Simulation summary

Formula & Symmetry & System & Theory & Remark & Result \\
\hline
underdense amorphous InGaZnO4 of density 4.75 g/cm³ & - & O atom (bonded to 3 In and 1 Zn; 2.93 Å from the defect) at an O vacancy holding one H (charge +1; as H on metal; the missing O was bonded to 2 In and 1 Ga; nearest metals Ga at 1.8 Å, In at 2.3 Å, In at 2.7 Å, Zn at 3.2 Å and In at 3.5 Å) & HSE06 on r2SCAN geometries & such values missed their lab check; a learned potential made the glass & quadrupole coupling C_Q of ¹⁷O 2.36 MHz \\
initially bare m-ZrO2(-111) after substitution of 6.8 O/nm² by 2 Cl per O removed & - & reaction O(surface) + Cl2(g) → 2 Cl(surface) + 1/2 O2(g), A = 1.33 nm² per surface cell & HSE06//r2SCAN+rVV10 & not checked against measurements; a rebuilt layer, which a real surface needn't reach & mean reaction energy (from zero up to this coverage) 0.00 eV \\
polar o-Hf0.5Zr0.5O2 with 12.5% of the cations replaced by Ce & - & (111) film, ε_xx = ε_yy = -2%, single SQS cell (Hf14Zr14Ce4O64) & DFT (r2SCAN) & not checked against measurements & lattice constant a 5.252 Å; lattice constant b 5.077 Å; lattice constant c 5.119 Å \\
cristobalite-like GeSe2 & I-42d, No. 122 & point defect As_Se, Δμ_i = 0 for all elements, relative to the elemental phases & rev-vdW-DF2 with HSE06 band edges & not checked against measurements & formation energy with Fermi level in mid gap 1.17 eV; most stable charge with Fermi level in mid gap 0.00 e \\
CoAl & Pm-3m, No. 221 & stretched along [111], otherwise unconstrained & DFT (r2SCAN) & run without spin, though a magnetic state lies lower at the highest stress & transverse strain (perpendicular to the load and to [1-10], at 30% tensile strain) -5.3 %; transverse strain (perpendicular to the load and to [1-10], at 32.5% tensile strain) -5.7 % \\
gas-phase reaction Si(OCH3)3(CH2CH2CH3) + Si(OH)(CH3)(OSiH3)2 → Si(CH3)(OSiH3)2(OSi(OCH3)2(CH2CH2CH3)) + CH3OH & - & second reactant: a molecular model of a silanol beside a methyl; surface modeled: a low-k organosilicate & ωB97X-D3(BJ) & - & Si-O distance (reacting bond in the first reactant) 1.64 Å; Si-O Mayer bond order (reacting bond in the first reactant) 1.21; Hirshfeld charge on the Si in the first reactant 0.51 e; H-O distance (reacting bond in the second reactant) 0.96 Å; H-O Mayer bond order (reacting bond in the second reactant) 0.93 \\
3C-SiC & F-43m, No. 216 & point defect Ca_Si, defect conc. 1E20/cm3, q = +1, 3 unpaired e⁻, excl. free-carrier scattering & HSE06 (partly with r2SCAN force constants) + T-matrix and Boltzmann transport & the same calculation in r2SCAN missed its lab check on dopants that give free carriers; the defect's scattering is probably a little low; leaves out scattering by the defect's spin or reorientation; may not be converged in the phonon mesh; from a small supercell, whose images affect the defect strongly & lattice thermal conductivity at 300 K (with only the defect's force-constant change) 167 W/(m K) \\
the gas-phase reaction TaCl4(dmp) → TaCl4 + dmp & - & dmp: 3-dimethylaminopropyl & ωB97M(2)//PBE0-D3(BJ) & not checked against measurements & bond dissociation enthalpy at 298 K 325.4 kJ/mol \\
the reaction Ir(Cp)* → Ir(cyclo[CCHCHCHCH])* + H* on Si-terminated IrSi(011) (axes b < a < c) & - & - & harmonic transition-state theory on r2SCAN+rVV10//rev-vdW-DF2 & the same calculation in rev-vdW-DF2 missed its lab check on barriers & log10 of the forward rate constant in s⁻¹ (200 °C) -5.0; log10 of the forward rate constant in s⁻¹ (300 °C) -2.0; log10 of the forward rate constant in s⁻¹ (400 °C) 0.1; log10 of the backward rate constant in s⁻¹ (300 °C, per site at unit coverages) 2.5 \\
wurtzite-structure AlN with 8.33% of its cation sites occupied by Y & - & (0001) growth plane, +3% biaxial strain, one quasi-random Al44Y4N48 simulation cell, free of domain walls & DFT (r2SCAN) & the same calculation in r2SCAN+rVV10 missed its lab check & piezoelectric constant d33,f of a clamped film (along its normal) 8.71 pm/V \\
wurtzite GaN with Be on 12.5% of the cation sites and Sn on 12.5% of the cation sites & - & stress-free, one quasi-random Ga36Be6Sn6N48 cell & DFT (LDA) & the same calculation in r2SCAN+rVV10 missed its lab check & optical permittivity perpendicular to c 6.03; optical permittivity along c 6.30 \\
a-Si3N4 surface bearing 4.3 NH2 groups and 4.3 NH groups per nm² & - & reaction C5H7O2* + H* → Hacac at a full inhibitor layer of acetylacetone (enol) (bound by Hacac + NH2* → C5H7O2* + NH3; 3.4 per nm²), slab cell with a surface area of 1.16 nm² & transition-state theory on rev-vdW-DF2//r2SCAN+rVV10 & r2SCAN+rVV10 missed its lab check on layers' densities and losses; a higher saddle may lie on the way; from a constrained structure, not a true saddle; its edge-sharing tetrahedra may be unusually reactive; one patch of a glass that a learned potential made; the loss may only thin the layer; the product isn't quite the equation's; the slab has a lower form; with estimated vibrations & log10 of the net rate per site in s⁻¹, ignoring competing reactions (150 °C) -30.7; log10 of the net rate per site in s⁻¹, ignoring competing reactions (250 °C) -22.3; log10 of the net rate per site in s⁻¹, ignoring competing reactions (350 °C) -16.5; log10 of the net rate per site in s⁻¹, ignoring competing reactions (450 °C) -12.4 \\
the reaction cyclo[C(CH2CH3)CH2CH2CH2CH2]* → cyclo[C(CH2CH3)CH2CH2CH2CH]* + H* on Ru(10-15) & - & - & RPBE//rev-vdW-DF2 & - & activation barrier from the adsorbed reactant 0.08 eV \\
parallel-stacked bilayer MoS2 at the midpoint of the sliding path from AbA BcB to AbA CaC & - & vertical pressure P_z = 2 GPa, site labels in bottom-up order, uppercase anions & rev-vdW-DF2 & not checked against measurements; sensitive to the choice of valence shells & energy (enthalpy) relative to AbA BcB stacking 28.26 meV per unit cell; interlayer spacing between the facing atomic planes 2.933 Å \\
first transition state in the aqueous cleavage of the Si-O bond of Si((CH2)3NH2)(OH)2-OSiH3 (a cluster model of a low-k film or a silane's monolayer) by HF & - & 3 further explicit waters, etchant at 1 mol/L, associative path; at this point: Si-F forms & ωB97M-V/SMD//B3LYP-D4 & - & Si-O Wiberg bond order (bond to the leaving group) 0.63; intrinsic atomic orbital charge on the central Si 1.79 e; intrinsic atomic orbital charge on the leaving O -1.03 e; Si-F Wiberg bond order (forming bond) 0.21 \\
near-interfacial C-site Si in the SiO2/4H-SiC(11-20) system & - & 2.0 Å into the 4H-SiC from interface 2, at a site bonded to 4 Si, Fermi level at the VBM of 4H-SiC, against Si and graphite & HISS & one site in one model; not checked against measurements & formation energy (charge +1) 1.96 eV; formation energy (charge 0) 2.81 eV; formation energy (charge -1) 6.55 eV \\